Simulation summary

Within r2SCAN, CoSi2Zr (#71) is found to have a mean Bader basin volume V_Bader of Zr of 13.5 Å3, a mean Bader basin volume V_Bader of Co of 14.3 Å3 and a mean Bader basin volume V_Bader of Si of 15.2 Å3.
CoGaRhTa (#216) was studied in r2SCAN, where its number of electrons in occupied 4s states per Ga atom equals 1.1, its band center ε_4s − E_F of occupied Ga states equals -8.01 eV, its number of electrons in occupied 4p states per Ga atom equals 2.6 and its band center ε_4p − E_F of occupied Ga states equals -4.04 eV.
Cu2Si3Y2 (#63) was studied in r2SCAN, where its average interband contribution to Im(ε) in the 800–2500 nm range equals 24.
ordered AgIn0.5Al0.5Te2 (#82) was studied in r2SCAN+rVV10, where its conduction-band effective mass parallel to the ab plane equals 0.12 m0 and its m_e* along c equals 0.13 m0.
Within r2SCAN, Au2La3Sn4 (#12) is found to have an ε_2 at 3 eV excluding the intraband (Drude) term of 14 and an ε_2 at 5 eV excluding the intraband (Drude) term of 9.0.
Within r2SCAN, N2TaY (#62) is found to have an average Y Bader charge of 1.88 e, an average Ta Bader charge of 1.77 e and an average N Bader charge of -1.83 e.
Cu2NiSe2 (#72) was studied in r2SCAN, where its largest magnetic moment from the spin density integrated over an atomic sphere equals 0.61 μ_B.
Within r2SCAN, NiTbZn (#189) is found to have an ε_2 at 3 eV excluding the intraband (Drude) term of 12 and an ε_2 at 5 eV excluding the intraband (Drude) term of 5.7.
Within r2SCAN, IrO4Sn (#65) is found to have an ε_2 at 0.5 eV excluding the intraband (Drude) term of 13, an ε_2 at 0.75 eV excluding the intraband (Drude) term of 8.6, an ε_2 at 1 eV excluding the intraband (Drude) term of 3.2, an ε_2 at 1.25 eV excluding the intraband (Drude) term of 1.6, an ε_2 at 1.5 eV excluding the intraband (Drude) term of 0.85 and an ε_2 at 2 eV excluding the intraband (Drude) term of 0.28.
Na3InF6 (sodium hexafluoroindate) (#148) was studied in r2SCAN, where its computed band gap equals 6.23 eV.
Within r2SCAN, InNi2Si (#194) is found to have a λ at the reflectance dip of 460 nm and a dip reflectivity R_dip of 36 %.
Ge2LaNi2Sc (#164) was studied in r2SCAN, where its ε_1 at 633 nm equals 4.0 and its imaginary part of the relative permittivity at 633 nm equals 13.
Within HSE06, Cs2KGaP2 (Ibam) is found to have a computed direct band gap of 1.87 eV and a computed band gap in the presence of spin-orbit coupling of 1.81 eV.
Within r2SCAN, K4O12Pa3U (#229) is found to have an average K Bader charge of 0.86 e, an average Pa Bader charge of 2.96 e, an average U Bader charge of 2.81 e and an average O Bader charge of -1.26 e.
Within r2SCAN, F7Fr2Hg2 (#12) is found to have an unscreened free-electron (Drude) plasma energy of 1.74 eV, a minimum unscreened plasma energy over polarizations of 0.17 eV, a lowest bulk plasmon energy of 1.86 eV, an onset of interband transitions of 0.80 eV, a width of the transparent region above the plasmon frequency of 2.58 eV and a fraction of incident sunlight absorbed by an opaque specimen of 79 %.
Fe12Ti (#139) was studied in r2SCAN, where its second-order elastic constant C11 equals 237 GPa, its second-order elastic constant C12 equals 126 GPa, its second-order elastic constant C13 equals 104 GPa, its second-order elastic constant C33 equals 251 GPa, its second-order elastic constant C44 equals 72.3 GPa and its second-order elastic constant C66 equals 70.1 GPa.